Simulation summary

Crystal & System & Theory & Remark & Binding energy (positive if bound) relative to 4 separate atoms of interstitial H 7.0 Å into the Si (Fermi level at the VBM of Si) [eV] & Binding energy (positive if bound) relative to 4 separate atoms of interstitial H 7.0 Å into the Si (Fermi level at mid-gap of Si) [eV] & Binding energy (positive if bound) relative to 4 separate atoms of interstitial H 7.0 Å into the Si (Fermi level at the CBM of Si) [eV] \\
\hline
V_Si + 4 H near the SiO$_{2}$/Si(001) interface (model 2) & 2.7 Å into the Si from interface 1 & HSE06 & one site in one model; includes a wider rearrangement of the stack; not checked against measurements & 5.03 & 7.36 & 6.23 \\